DFT results

Calculations on an O atom (bonded to 1 In and 2 Ga; 1.79 Å from the defect) at interstitial H (charge +1; as a hydroxyl; nearest metals In at 2.4 Å, Zn at 2.5 Å, Zn at 2.6 Å, In at 2.6 Å and Ga at 2.7 Å) in amorphous InGaZnO4 with DFT (r2SCAN) (remark: not checked against measurements; a learned potential made the glass; without the cell's charged background, about 0.2 eV higher per unit of positive charge; with the core hole its sign may differ) yield an O 1s BE shift (initial state only) vs. mean O BE of the defect-free film of 0.41 eV and a defect-induced initial-state shift in the O 1s binding energy of the same atom of 0.40 eV.